Simulation summary

La3AgSiSe7 [P6_3], at T = 300 K | r2SCAN meta-GGA | median mean free path of heat-carrying phonons: 23 nm | median heat-carrier speed: 1.9 km s⁻¹ | median lifetime of the phonons responsible for heat conduction: 12 ps